Calculated properties

Within r2SCAN, NiNb2Ba (space group P4/nmm, tetragonal) is found to have a heat of formation of 0.12 eV per atom.